{"compound": "(101) MgCdSi2P4 surface", "space_group": "I-4", "method": "DFT-r2SCAN", "surface energy [J/m²]": 1.03}
{"compound": "GdNi2", "space_group": "Fd-3m", "system": "(211) surface", "method": "DFT-r2SCAN", "surface energy [J/m²]": 1.61}
{"compound": "Ca7Ir16NbO48", "space_group": "C2/m", "system": "(111) surface", "method": "DFT-r2SCAN", "surface energy [J/m²]": 0.99}
{"compound": "tricopper silicide (Cu3Si)", "space_group": "P6_3/mmc", "system": "(0001) facet", "method": "DFT-r2SCAN", "surface energy [J/m²]": 1.20}
{"compound": "(010) CdSbP surface", "space_group": "C2", "method": "r²SCAN+rVV10", "surface energy [J/m²]": 0.64}
{"compound": "gallium monophosphide (GaP)", "system": "(110) facet", "method": "r²SCAN+rVV10", "surface energy [J/m²]": 1.06, "experiment": "surface energy = 1.9 J/m² (zinc-blende, (110) face)"}
{"compound": "Pr3CuSi3", "space_group": "Imm2", "system": "(001) surface", "method": "DFT-PBEsol", "surface energy [J/m²]": 0.75}
{"compound": "(10-11) Ca2Pd3Ge surface", "space_group": "R-3m", "method": "r²SCAN+rVV10", "surface energy [J/m²]": 1.29}